Within r2SCAN meta-GGA, a (0001) slab of Au4ThCs (space group R3m, No. 160) is found to have an E_surf of 0.24 J m⁻². A (131) slab of CrB-type vanadium monoboride was studied in r2SCAN meta-GGA, where its E_surf equals 3.92 J m⁻². Within r2SCAN meta-GGA, the (001) surface of Pd2Pt3Ga (space group Cm) is found to have an E_surf of 1.32 J m⁻². A (100) slab of cubic barium zirconate (alternate slab termination) was studied in r2SCAN+rVV10, where its E_surf equals 1.58 J m⁻². Within r2SCAN meta-GGA, a (10-14) slab of BiKTe2 (space group R-3m, No. 166) is found to have an E_surf of 0.20 J m⁻². A (001) slab of Yb8Si11 (space group Imm2, No. 44) was studied in r2SCAN+rVV10, where its E_surf equals 0.94 J m⁻². Within r2SCAN meta-GGA, the (311) surface of Pt3Al (space group Fm-3m) is found to have an E_surf of 1.28 J m⁻². The (001) surface of RhPtGe (space group Pnma) was studied in r2SCAN meta-GGA, where its E_surf equals 1.56 J m⁻². A (211) slab of TaHf (space group Pm-3m, No. 221) was studied in DFT (PBE), where its E_surf equals 1.91 J m⁻². Within r2SCAN meta-GGA, the (11-20) surface of MoB2P4 (space group R3m) is found to have an E_surf of 2.06 J m⁻². Within DFT (PBE), a (001) slab of Ir4LiRbB4 (space group P4/mmm, No. 123) (alternate slab termination) is found to have an E_surf of 0.66 J m⁻². Within DFT (PBE), a (331) slab of Au2LaBa (space group Fm-3m, No. 225) is found to have an E_surf of 0.50 J m⁻².